r²SCAN run on K4Ac3BiO8 in R-3m finished: mean Bader charge (K) = 0.81 e, mean Bader charge (Bi) = 1.73 e, mean Bader charge (Ac) = 2.16 e, mean Bader charge (O) = -1.43 e
r²SCAN run on BaNi5Ge2 in Immm finished: volume = 15.4 Å³ per atom
r²SCAN run on ScPd4Au in Cmmm finished: states at the Fermi level = 0.29 per eV per atom
r²SCAN run on Na4PbS4 in P-421c finished: electron mass (in the ab plane) = 0.62 m_e, electron mass (along c) = 0.73 m_e
r²SCAN run on Ba2PtZn7 in P-4m2 finished: volume = 21.6 Å³ per atom
r²SCAN run on FeNiZn in I4mm finished: magnetisation = 1.03 T, spin polarisation at Fermi level = -40 %
r2SCAN+rVV10 run on Ca4PBr5 in C2/m finished: elastic constant (C11) = 67.5 GPa, elastic constant (C12) = 10.6 GPa, elastic constant (C13) = 9.4 GPa, elastic constant (C22) = 60.4 GPa, elastic constant (C23) = 17.4 GPa, elastic constant (C33) = 41.7 GPa
r²SCAN run on SrAg2GeSe2S2 in C2 finished: nearest neighbours (Ge–S) = 2.22 Å, nearest neighbours (Ge–Se) = 2.36 Å, nearest neighbours (Ag–S) = 2.49 Å, nearest neighbours (Sr–S) = 3.22 Å
r²SCAN run on Cs2Zn3AcF12 in R-3m finished: site moments (Zn) = 0.12 μB
r2SCAN+rVV10 run on Tl3RhO3 in P21/m finished: formation energy = -0.78 eV per atom
r²SCAN run on RbCuCl2F in I4/mcm finished: distance to the next valence band of its spin = 0.48 eV
r²SCAN run on RbNaCN2 in P2/c finished: formation energy = -0.52 eV per atom
r2SCAN+rVV10 run on AgSnTeSe in R-3m finished: states at the Fermi level = 0.29 per eV per atom
r²SCAN run on HfTi8 in I4/mmm finished: mean Bader charge (Hf) = -0.88 e, mean Bader charge (Ti) = 0.12 e
r2SCAN+rVV10 run on KTl2Cl3 in Immm finished: field gradient Vzz (K) = 0.43 ×10²¹ V/m², field gradient's asymmetry (K) = 0.57, quadrupole coupling size (K) = 0.629 MHz, highest NQR line (K) = 0.332 MHz, field gradient Vzz (Tl) = -1.99 ×10²¹ V/m², field gradient's asymmetry (Tl) = 0.75
r²SCAN run on Ba2Pd4InSn in P-3m1 finished: electrons per atom (filled shells, In 5p) = 2.3, band centre from the Fermi level (filled shells, In 5p) = -2.47 eV, electrons per atom (filled shells, Sn 5s) = 1.5, band centre from the Fermi level (filled shells, Sn 5s) = -7.73 eV, electrons per atom (filled shells, Sn 5p) = 3.1, band centre from the Fermi level (filled shells, Sn 5p) = -2.67 eV
r²SCAN run on La9Sn3N2 in P-3m1 finished: volume = 28.6 Å³ per atom
r²SCAN run on CuNiSe4 in C2/m finished: absorption of a small sphere in water (400 to 700 nm) = 18 μm²/μm³, absorption of a small sphere in water (700 to 1350 nm) = 3.5 μm²/μm³
r²SCAN run on Ti2NbGa in Cmcm finished: volume = 16.4 Å³ per atom
r2SCAN+rVV10 run on C22H32MnN12O10 in P-1 finished: Curie Weiss temperature = -0.10 K
r2SCAN+U run on MgV4O8F4 in P1 finished: elastic constant (C44) = 41.3 GPa, elastic constant (C55) = 47.1 GPa, elastic constant (C66) = 36.8 GPa, elastic constant (C14) = 7.0 GPa, elastic constant (C15) = 10.6 GPa, elastic constant (C16) = -3.9 GPa
r²SCAN run on Ru4Al3P in Pmmm (remark: metallic, and in good metals electrons carry most of the heat) finished: bulk over shear modulus = 1.84, longitudinal sound speed = 6.93 km/s, transverse sound speed = 3.89 km/s, mean sound speed = 4.33 km/s, Debye temperature = 549 K, minimum lattice thermal conductivity = 1.5 W/(m K)
r²SCAN run on ScMoC2 in R-3m finished: electrons per atom (filled shells, Sc 3d) = 1.9, electrons per atom (filled shells, Mo 4d) = 4.8, electrons per atom (filled shells, C 2p) = 3.3, band centre from the Fermi level (filled shells, C 2p) = -3.54 eV
r²SCAN run on La3Co2Ga2N3 in I4/mmm finished: states at the Fermi level = 0.39 per eV per atom
r²SCAN run on Y2ScZr in Amm2 finished: states at the Fermi level = 1.07 per eV per atom
r²SCAN run on CeMnON in Pmc21 finished: volume = 14.5 Å³ per atom
r²SCAN run on ScIr3B3 in P63/m finished: absorption of a small sphere in water (400 to 700 nm) = 12 μm²/μm³, absorption of a small sphere in water (700 to 1350 nm) = 5.4 μm²/μm³
r²SCAN run on Er4NiGa12 in Im-3m finished: interband ε2 (3 eV) = 19, interband ε2 (5 eV) = 7.3
r²SCAN run on Na2SrPuO4 in P2/m finished: hole mass (at 19° from c) = 14 m_e, hole mass (along b) = 38 m_e, hole mass (at 19° from the normal to the bc plane) = 44 m_e
r2SCAN+U run on YbVO3 in P-1 finished: formation energy = -3.10 eV per atom
r²SCAN run on Ta7(P2O7)8 in P-1 finished: mean Bader basin volume (Ta) = 9.6 Å³, mean Bader basin volume (P) = 2.9 Å³, mean Bader basin volume (O) = 16.9 Å³
r2SCAN+rVV10 run on TlAg2RuBr8 in P2/m finished: states at the Fermi level = 0.27 per eV per atom